* Ga12NiLa2 (space group P4/nbm, tetragonal): r2SCAN density 6.86 g/cm³
* HfRbSe2F (space group P2_1/m, monoclinic): r²SCAN+rVV10 energy above hull 0.0 meV/atom, cohesive energy 5.01 eV/atom, density 5.59 g/cm³, formation energy with spin-orbit coupling -2.248 eV/atom
* CuSr4 (space group Pm-3m, cubic): r2SCAN volume 47.0 Å³/atom
* BiPd3 (space group Pmma, orthorhombic): r2SCAN nearest neighbours (Pd–Bi) 2.85 Å, nearest neighbours (Pd–Pd) 2.85 Å
* LaC (space group C2/m, monoclinic): r²SCAN+rVV10 (remark: metallic, and in good metals electrons carry most of the heat) bulk over shear modulus 3.80, longitudinal sound speed 3.08 km/s, transverse sound speed 1.36 km/s, mean sound speed 1.53 km/s, Debye temperature 157 K, minimum lattice thermal conductivity 0.38 W/(m K)
* In4Au2Sr (space group Cmmm, orthorhombic): r2SCAN states at Fermi level with spin-orbit coupling 0.31 per eV per atom
* K2GeBr2Cl2 (space group I4/mmm, tetragonal): r²SCAN+rVV10 band centre from the valence band top (filled shells, Br 4p) -2.76 eV, electrons per atom (filled shells, Cl 3p) 5.5, band centre from the valence band top (filled shells, Cl 3p) -4.19 eV
* double half-Heusler InNi2Ti2Sb: r2SCAN electron effective mass 0.91 m_e
* SnZr3O8 (space group I-42m, tetragonal): HSE06 calculated band gap 5.50 eV
* Ga4CoY (space group Cmcm, orthorhombic): r2SCAN electrons per atom (filled shells, Y 4d) 2.2, band centre from the Fermi level (filled shells, Y 4d) -2.73 eV, electrons per atom (filled shells, Co 3d) 8.0, band centre from the Fermi level (filled shells, Co 3d) -1.57 eV, electrons per atom (filled shells, Ga 4s) 1.1, band centre from the Fermi level (filled shells, Ga 4s) -6.51 eV
* C32H22F10N2O6 (space group P-1, triclinic): r²SCAN with spin–orbit coupling valence spin splitting 0.00 meV, valence spin splitting coefficient α 0.00 eV Å, conduction spin splitting 0.00 meV, conduction spin splitting coefficient α 0.00 eV Å
* V2CrFe (space group Fm-3m): r2SCAN reflectance (450 nm) 53 %, reflectance (550 nm) 55 %, reflectance (633 nm) 55 %, reflectance (650 nm) 56 %